Calculated properties

LAK on r2SCAN geometries run on amorphous InGaZnO_x (In/Ga/Zn molar ratio 2/3/1), H atom (neighbours In at 1.81 Å (which has 5 O), In at 2.23 Å (5 O); nearest O at 2.49 and 2.60 Å) at an O vacancy with one H 2.1 Å away (charge -1; as H on metal; the missing O was bonded to 1 In and 2 Ga; the metals nearest to the vacant site are Ga at 1.6 Å, Ga at 1.6 Å, In at 2.3 Å, Ga at 3.5 Å and Ga at 3.8 Å) (remark: such values missed their lab check, which had only other elements; a learned potential made the glass; metals trap two of the electrons, and in HSE06 such forms are almost never as stable as charge +1) finished: quadrupole coupling C_Q of ²H = 0.043 MHz, field-gradient asymmetry η = 0.41
r2SCAN run on amorphous Ga-Zn mixed oxide with a molar Ga-to-Zn ratio of 1:5, H atom (neighbours Zn at 1.64 Å (which has 3 O), Zn at 1.72 Å (3 O); nearest O at 2.30 and 2.62 Å) at interstitial H (charge -1; as H on metal; nearest metals Zn at 1.6 Å, Zn at 1.7 Å, Zn at 3.1 Å, Zn at 3.5 Å and Ga at 3.5 Å) (remark: such values missed their lab check, which had only other elements; a learned potential made the glass; usually not the lowest form at this charge; includes a lasting rearrangement of the glass) finished: quadrupole coupling C_Q of ²H = 0.044 MHz, field-gradient asymmetry η = 0.87